Q: What does BEEF-vdW give for In2HfN2 [R-3m]?
A: The CBM effective mass is 0.67 m₀.

Q: What does DFT-HSE06 give for Fr2Cs3NaH6 [Cm]?
A: The CBM effective mass is 0.46 m₀.

Task: estimate the DFT-r2SCAN result for Na2AgF3 [Immm].
Answer: CBM effective mass 0.56 m₀

Task: estimate the LMBJ result for Ba5SeS3Te [Cm] (remark: doubtful).
Answer: CBM effective mass 0.51 m₀

Task: estimate the DFT-PBEsol result for Na4AgF4Br [Cm].
Answer: CBM effective mass 0.51 m₀

Q: What does DFT-PBEsol give for Cs2H2SSe [Pm]?
A: The CBM effective mass is 0.37 m₀.

Task: estimate the DFT-HSE06 result for Ac4N2S3 [C2/m].
Answer: CBM effective mass 0.89 m₀

Task: estimate the DFT-r2SCAN result for AlGa3TiO8 [Cm] (remark: doubtful).
Answer: CBM effective mass 1.62 m₀

Q: What does HSEsol give for Mg4MoTeO10 [Amm2]?
A: The CBM effective mass is 2.71 m₀.

Q: What does DFT-r2SCAN give for Sr3Lu4O9 [R32]?
A: The CBM effective mass is 0.47 m₀.

Q: What does DFT-r2SCAN give for InBiSb2O6 [Pc]?
A: The CBM effective mass is 0.64 m₀.

Task: estimate the WC result for KRhO2 [P63/mmc].
Answer: CBM effective mass 1.22 m₀

Task: estimate the DFT-PBEsol result for yttrium sesquiselenide [C2/m] (remark: doubtful).
Answer: CBM effective mass 0.35 m₀

Task: estimate the DFT-PBEsol result for InGaS2 [Pmn21].
Answer: CBM effective mass 0.26 m₀

Q: What does DFT-PBEsol give for Rb2SeCl4IBr [I4mm]?
A: The CBM effective mass is 0.40 m₀.

Task: estimate the DFT-r2SCAN result for RbLiTeI6 [P312].
Answer: CBM effective mass 2.02 m₀

Task: estimate the WC result for Ca4PBiCl2 [P2/m].
Answer: CBM effective mass 0.28 m₀

Task: estimate the DFT-r2SCAN result for Ca6SSe5 [C2/m] (remark: doubtful).
Answer: CBM effective mass 0.40 m₀

Q: What does DFT-PBEsol give for strontium orthosilicate [P21/m]?
A: The CBM effective mass is 0.44 m₀.

Task: estimate the MVS result for LaBiO4 [C2/c].
Answer: CBM effective mass 0.47 m₀

Q: What does DFT-PBEsol give for CdBeZn2O4 [I-42m]?
A: The CBM effective mass is 0.21 m₀.

Q: What does DFT-r2SCAN give for Cd2Mg5Se7 [R3m]?
A: The CBM effective mass is 0.19 m₀.

Q: What does DFT-PBEsol give for Sc2YGaN4 [R3m]?
A: The CBM effective mass is 0.31 m₀.

Q: What does DFT-r2SCAN give for Ag2InAlSeS3 [P1]?
A: The CBM effective mass is 0.18 m₀.

Q: What does DFT-PBEsol give for TiAs2O6F2 [P-3m1] (remark: doubtful)?
A: The CBM effective mass is 0.92 m₀.

Task: estimate the vdW-DF-cx result for Cs3RbAu2Bi2 [Pm].
Answer: CBM effective mass 0.22 m₀

Q: What does DFT-PBEsol give for BeZn3TeS3 [Cm]?
A: The CBM effective mass is 0.22 m₀.

Task: estimate the DFT (LDA) result for Mg3CdTeS3 [R3m].
Answer: CBM effective mass 0.23 m₀

Task: estimate the HISS result for Cu2InAlTe2Se2 [P1].
Answer: CBM effective mass 0.15 m₀

Q: What does DFT-PBEsol give for TlCd2BO3BrCl [R3]?
A: The CBM effective mass is 0.83 m₀.

Q: What does DFT-r2SCAN give for Na2CdGeSeS3 [Cm]?
A: The CBM effective mass is 0.51 m₀.

Task: estimate the optB88-vdW result for InGa2Al2P5 [R3m] (remark: doubtful).
Answer: CBM effective mass 0.40 m₀